GGA-PBEsol gives wurtzite AlN with Ga on 12.5% of the cation sites and La on 12.5% of the cation sites (stress-free, one quasi-random Al36Ga6La6N48 cell, single domain) (remark: the same calculation in r2SCAN+rVV10 missed its lab check) a piezoelectric coefficient d33 of 8.0 pm/V, a piezoelectric coefficient d31 of -3.4 pm/V, a piezoelectric coefficient d15 of -7.6 pm/V and an effective d33,f of a film clamped by its substrate, along c of 5.45 pm/V. r2SCAN+rVV10 gives OH adsorbed on bare MgO(100) (coverage 0.71 per nm², intact) a Bader charge on the adsorbate (net, positive for electron loss) of -0.49 e, a ΔE_vac on adsorption of 0.03 eV and an absolute Hirshfeld spin moment of the adsorbate of 0.48 μ_B. PBE0-D3(BJ) predicts that the gas-phase reaction Ag(hfac)(PMe3) → Ag(hfac) + PMe3 (hfac: hexafluoroacetylacetonato) (remark: not checked against measurements) has a bond dissociation enthalpy (BDE) at 298 K of 176.1 kJ mol⁻¹ and a ΔS_rxn at 298 K and 1 bar of 149 J/(mol K). optB88-vdW//rev-vdW-DF2 predicts that the reaction Ru(Me-amd)(CO)2* → Ru(CO)2* + Me-amd* on Ru(10-11) (Me-amd: N,N'-dimethylacetamidinate) (remark: the same calculation in rev-vdW-DF2 missed its lab check) has an intrinsic activation energy of the surface step, from the adsorbed reactant of 0.55 eV. HSE predicts that a substitutional Pb impurity at the Al site in CuAu-ordered Ga0.5Al0.5As in P-4m2, No. 115 (chemically ordered alloy) (remark: this method missed its lab check) has a maximum stable charge state, q_max of 1 e. B3LYP-D4/C-PCM predicts that the second intermediate in the aqueous cleavage of the Si-N bond of SiF3-NHSiH3 (a cluster model of silicon nitride) by water (3 further explicit waters, in pure water, associative path; at this point: adduct) has a Si(central)–N(leaving) bond length of 1.737 Å, a length of the new Si-O bond of 1.693 Å and a new bond–leaving group bond angle of 123 deg. HSE gives Cu2BaSb2 in P4/nmm, No. 129 (structure optimized with r2SCAN) a ballistic conductance per unit area across the (001) plane of 0.155 ×10¹⁵ S/m², a ballistic conductance per unit area across the (100) plane of 0.478 ×10¹⁵ S/m², a ballistic conductance per unit area across the (110) plane of 0.414 ×10¹⁵ S/m², a ballistic conductance per unit area across the (101) plane of 0.448 ×10¹⁵ S/m² and a ballistic conductance per unit area across the (111) plane of 0.402 ×10¹⁵ S/m². r2SCAN with HSE06 band edges gives a substitutional Sn impurity at the Cu site in Cu2O in Pn-3m, No. 224 a ZPL (h⁺ capture at q = 0) of 1.49 eV, a Franck-Condon shift dFC for capture of a hole by a center of charge 0 of 0.09 eV and an emission bandwidth at 300 K for hole capture by a center of charge 0 of 0.16 eV.